C10H13N5OS in #5 / r²SCAN+rVV10 / formation energy -0.07 eV/atom